First-principles data

gas-phase negative ion formation via e⁻ + BF₂(OH) → BF(OH)⁻ + F by r2SCAN-D4//ωB97X-D3(BJ) (remark: not checked against measurements) => thermodynamic threshold (T = 0 K) 6.54 eV
neutral loss of SiCl₃ on electron ionization of gaseous Si₃Cl₈ (products: Si(SiCl₃)Cl₂⁺ + SiCl₃ + 2 e⁻), parent molecule: octachlorotrisilane by PBE0-D3(BJ)//ωB97X-D3(BJ) (remark: not checked against measurements) => thermodynamic threshold (T = 0 K) 10.72 eV